First-principles data

Cd6Se3TeS2 (space group Cm) was studied in PET-OMAD-S (machine-learned potential), where its bulk elastic modulus equals 52 GPa. Within r2SCAN, ordered In0.75Ga0.25As0.5Sb0.5 (space group Fmm2) is found to have a bulk elastic modulus of 52 GPa. Within MACE-MPA-0 (machine-learned potential), RbLuOS (space group R3m) is found to have a bulk elastic modulus of 63 GPa. kesterite Cu2ZnGeSe4 was studied in MACE-MPA-0 (machine-learned potential), where its bulk elastic modulus equals 58 GPa.